First-principles data

| compound | space group | system | method | remark | result |
|---|---|---|---|---|---|
| PbTiO3 with the perovskite structure | - | (110) film, +2% biaxial strain, space group P1, pseudocubic axes with a ≤ b, single domain, T = 0 K, constant strain | GGA-PBEsol | the same calculation in r2SCAN+rVV10 missed its lab check; the cell is polar, so this may be a frozen ferroelectric's response | average total (electronic + ionic) dielectric constant 93.3; through-thickness static relative permittivity 72.0; static εr (E ∥ a) 82.5; static εr along b 51.9; static permittivity εc 146 |
| GaN | #216 | [111] tensile deformation with full transverse and shear relaxation | r²SCAN | - | transverse strain along [1-10] at 1% tensile strain -0.2 %; transverse strain along [1-10] at 2.5% tensile strain -0.4 %; transverse strain along [1-10] at 5% tensile strain -0.8 %; transverse strain along [1-10] at 7.5% tensile strain -1.0 %; transverse strain along [1-10] at 10% tensile strain -1.2 %; transverse strain along [1-10] at 12.5% tensile strain -1.2 % |